Relaxed structures from a DFT study of WF6 adsorbed on fluorinated rutile GeO2(110), with 5.6 terminal F and 5.6 bridging F per nm²

They can include metastable forms and reference structures, such as a clean host or a free molecule. Learned potentials proposed many of the starting structures, and made any amorphous part.

A slab (F30Ge48O84W), relaxed in r2SCAN+rVV10 with the first 78 atoms held:
163
Lattice="10.6193 0 0 3.3333 10.0826 0 0 0 34" pbc="T T F"
F 0.001 0 5
F 2.326 1.68 5
F 4.652 3.361 5
F 6.977 5.042 5
F 9.302 6.722 5
F 11.627 8.402 5
F 6.473 0.841 5.663
F 8.798 2.521 5.663
F 11.123 4.201 5.662
F 2.83 5.882 5.662
F 5.155 7.562 5.662
F 7.481 9.243 5.663
Ge 0 0.001 6.717
Ge 2.326 1.681 6.717
Ge 4.651 3.361 6.717
Ge 6.977 5.042 6.717
Ge 9.302 6.722 6.717
Ge 11.627 8.403 6.717
O 8.725 0.173 6.83
O 4.22 1.508 6.831
O 11.05 1.853 6.83
O 6.546 3.189 6.831
O 2.756 3.534 6.83
O 8.871 4.869 6.831
O 5.082 5.214 6.83
O 11.197 6.55 6.83
O 7.407 6.895 6.83
O 2.903 8.23 6.83
O 9.733 8.575 6.83
O 5.228 9.91 6.83
Ge 5.31 0.001 6.934
Ge 7.635 1.681 6.933
Ge 9.961 3.361 6.933
Ge 1.667 5.042 6.933
Ge 3.992 6.722 6.933
Ge 6.318 8.403 6.933
O 6.473 0.841 8.081
O 8.798 2.521 8.082
O 11.123 4.201 8.081
O 2.829 5.882 8.081
O 5.155 7.562 8.081
O 7.48 9.243 8.081
O 0.001 0 8.687
O 2.326 1.681 8.687
O 4.651 3.361 8.687
O 6.977 5.042 8.687
O 9.302 6.722 8.687
O 11.628 8.402 8.687
Ge 1.163 0.841 9.883
Ge 3.489 2.521 9.883
Ge 5.814 4.201 9.883
Ge 8.139 5.882 9.883
Ge 10.465 7.562 9.883
Ge 12.79 9.243 9.883
O 8.341 0.704 9.957
Ge 6.473 0.841 10.008
O 4.604 0.977 9.957
O 10.666 2.385 9.957
Ge 8.798 2.521 10.009
O 6.93 2.657 9.957
O 2.373 4.065 9.957
Ge 11.123 4.201 10.009
O 9.255 4.338 9.958
O 4.698 5.745 9.957
Ge 2.83 5.882 10.008
O 11.581 6.018 9.957
O 7.023 7.426 9.957
Ge 5.155 7.562 10.008
O 3.287 7.699 9.958
O 9.349 9.106 9.957
Ge 7.481 9.243 10.008
O 5.612 9.379 9.957
O 0 0.001 11.112
O 2.326 1.681 11.112
O 4.651 3.361 11.112
O 6.976 5.042 11.112
O 9.302 6.722 11.112
O 11.627 8.403 11.112
O 6.473 0.84 11.884
O 8.799 2.52 11.885
O 11.124 4.2 11.885
O 2.831 5.881 11.885
O 5.156 7.561 11.885
O 7.481 9.242 11.885
Ge 0.001 0 12.988
O 8.752 0.136 13.04
O 4.194 1.544 13.038
Ge 2.326 1.68 12.988
O 11.077 1.817 13.041
O 6.52 3.224 13.038
Ge 4.652 3.36 12.988
O 2.783 3.497 13.041
O 8.845 4.905 13.037
Ge 6.977 5.041 12.988
O 5.109 5.177 13.041
O 11.171 6.585 13.037
Ge 9.303 6.721 12.988
O 7.434 6.858 13.041
O 2.877 8.266 13.037
Ge 11.628 8.402 12.988
O 9.759 8.538 13.04
O 5.202 9.946 13.037
Ge 5.31 0 13.112
Ge 7.636 1.68 13.113
Ge 9.961 3.361 13.113
Ge 1.667 5.041 13.112
Ge 3.993 6.722 13.112
Ge 6.318 8.402 13.113
O 6.472 0.841 14.308
O 8.797 2.522 14.308
O 11.123 4.204 14.309
O 2.828 5.883 14.308
O 5.153 7.564 14.309
O 7.479 9.244 14.308
O 2.329 1.677 14.914
O 4.654 3.358 14.914
O 6.979 5.037 14.914
O 9.305 6.717 14.913
O 11.631 8.397 14.913
O 3.337 10.078 14.913
Ge 1.165 0.839 16.061
Ge 3.49 2.518 16.061
Ge 5.816 4.199 16.061
Ge 8.14 5.88 16.061
Ge 10.465 7.559 16.061
Ge 12.793 9.242 16.061
O 8.37 0.667 16.16
O 4.58 1.011 16.169
O 10.694 2.347 16.16
O 6.905 2.691 16.169
O 2.4 4.027 16.16
O 9.231 4.372 16.17
O 4.726 5.707 16.16
O 11.557 6.053 16.175
O 7.05 7.388 16.16
O 3.261 7.732 16.175
O 9.375 9.068 16.16
O 5.587 9.413 16.17
Ge 6.475 0.837 16.277
Ge 8.8 2.519 16.277
Ge 11.125 4.199 16.279
Ge 2.832 5.878 16.273
Ge 5.157 7.56 16.279
Ge 7.482 9.24 16.277
F 0.003 0.005 17.329
F 2.327 1.681 17.332
F 4.652 3.361 17.332
F 6.976 5.04 17.332
F 9.296 6.721 17.329
F 11.619 8.414 17.323
F 6.481 0.829 17.994
F 8.803 2.514 17.994
F 11.133 4.188 17.997
F 2.845 5.86 17.993
F 5.165 7.549 17.996
F 7.486 9.235 17.994
F 11.166 6.804 19.472
F 13.286 8.335 19.476
F 11.136 9.075 20.697
F 2.665 6.101 20.832
W 12.212 7.586 20.773
F 11.125 6.868 22.068
F 13.231 8.389 22.072

A slab (F30Ge48O84W), relaxed in r2SCAN+rVV10 with the first 78 atoms held:
163
Lattice="10.6193 0 0 3.3333 10.0826 0 0 0 34" pbc="T T F"
F 0.001 0 5
F 2.326 1.68 5
F 4.652 3.361 5
F 6.977 5.042 5
F 9.302 6.722 5
F 11.627 8.402 5
F 6.473 0.841 5.663
F 8.798 2.521 5.663
F 11.123 4.201 5.662
F 2.83 5.882 5.662
F 5.155 7.562 5.662
F 7.481 9.243 5.663
Ge 0 0.001 6.717
Ge 2.326 1.681 6.717
Ge 4.651 3.361 6.717
Ge 6.977 5.042 6.717
Ge 9.302 6.722 6.717
Ge 11.627 8.403 6.717
O 8.725 0.173 6.83
O 4.22 1.508 6.831
O 11.05 1.853 6.83
O 6.546 3.189 6.831
O 2.756 3.534 6.83
O 8.871 4.869 6.831
O 5.082 5.214 6.83
O 11.197 6.55 6.83
O 7.407 6.895 6.83
O 2.903 8.23 6.83
O 9.733 8.575 6.83
O 5.228 9.91 6.83
Ge 5.31 0.001 6.934
Ge 7.635 1.681 6.933
Ge 9.961 3.361 6.933
Ge 1.667 5.042 6.933
Ge 3.992 6.722 6.933
Ge 6.318 8.403 6.933
O 6.473 0.841 8.081
O 8.798 2.521 8.082
O 11.123 4.201 8.081
O 2.829 5.882 8.081
O 5.155 7.562 8.081
O 7.48 9.243 8.081
O 0.001 0 8.687
O 2.326 1.681 8.687
O 4.651 3.361 8.687
O 6.977 5.042 8.687
O 9.302 6.722 8.687
O 11.628 8.402 8.687
Ge 1.163 0.841 9.883
Ge 3.489 2.521 9.883
Ge 5.814 4.201 9.883
Ge 8.139 5.882 9.883
Ge 10.465 7.562 9.883
Ge 12.79 9.243 9.883
O 8.341 0.704 9.957
Ge 6.473 0.841 10.008
O 4.604 0.977 9.957
O 10.666 2.385 9.957
Ge 8.798 2.521 10.009
O 6.93 2.657 9.957
O 2.373 4.065 9.957
Ge 11.123 4.201 10.009
O 9.255 4.338 9.958
O 4.698 5.745 9.957
Ge 2.83 5.882 10.008
O 11.581 6.018 9.957
O 7.023 7.426 9.957
Ge 5.155 7.562 10.008
O 3.287 7.699 9.958
O 9.349 9.106 9.957
Ge 7.481 9.243 10.008
O 5.612 9.379 9.957
O 0 0.001 11.112
O 2.326 1.681 11.112
O 4.651 3.361 11.112
O 6.976 5.042 11.112
O 9.302 6.722 11.112
O 11.627 8.403 11.112
O 6.473 0.839 11.885
O 8.799 2.519 11.885
O 11.124 4.2 11.885
O 2.831 5.881 11.885
O 5.156 7.561 11.885
O 7.481 9.242 11.885
Ge 0.001 -0.001 12.988
O 8.752 0.136 13.041
O 4.194 1.544 13.038
Ge 2.326 1.68 12.988
O 11.077 1.816 13.041
O 6.52 3.224 13.037
Ge 4.652 3.36 12.988
O 2.783 3.497 13.041
O 8.845 4.904 13.037
Ge 6.977 5.041 12.988
O 5.109 5.177 13.041
O 11.171 6.585 13.037
Ge 9.303 6.721 12.988
O 7.434 6.857 13.041
O 2.877 8.265 13.037
Ge 11.628 8.401 12.988
O 9.76 8.538 13.041
O 5.202 9.946 13.038
Ge 5.311 -0.001 13.112
Ge 7.636 1.68 13.113
Ge 9.961 3.36 13.112
Ge 1.668 5.041 13.112
Ge 3.993 6.721 13.113
Ge 6.318 8.402 13.112
O 6.472 0.841 14.308
O 8.797 2.522 14.309
O 11.122 4.203 14.308
O 2.828 5.883 14.309
O 5.154 7.563 14.308
O 7.48 9.243 14.308
O 2.329 1.676 14.914
O 4.655 3.356 14.914
O 6.98 5.036 14.913
O 9.306 6.716 14.913
O 11.631 8.397 14.913
O 3.337 10.078 14.914
Ge 1.165 0.837 16.061
Ge 3.491 2.518 16.061
Ge 5.815 4.199 16.061
Ge 8.14 5.878 16.061
Ge 10.467 7.56 16.061
Ge 12.792 9.24 16.061
O 8.369 0.666 16.16
O 4.58 1.01 16.169
O 10.694 2.345 16.159
O 6.906 2.691 16.17
O 2.401 4.026 16.16
O 9.232 4.372 16.175
O 4.725 5.706 16.16
O 11.555 6.051 16.175
O 7.05 7.386 16.16
O 3.262 7.731 16.17
O 9.378 9.068 16.16
O 5.588 9.412 16.169
Ge 6.475 0.837 16.277
Ge 8.8 2.518 16.28
Ge 11.127 4.197 16.272
Ge 2.832 5.879 16.279
Ge 5.157 7.559 16.277
Ge 7.483 9.239 16.277
F 0.002 0 17.332
F 2.326 1.68 17.332
F 4.651 3.359 17.332
F 6.971 5.04 17.329
F 9.295 6.732 17.324
F 11.63 8.406 17.329
F 6.478 0.833 17.995
F 8.808 2.506 17.997
F 11.14 4.177 17.992
F 2.84 5.868 17.997
F 5.161 7.554 17.994
F 7.489 9.231 17.994
F 8.837 5.106 19.47
F 10.959 6.63 19.494
F 10.963 4.363 20.802
W 9.895 5.852 20.784
F 8.822 7.346 20.757
F 8.815 5.106 22.068
F 10.928 6.621 22.092
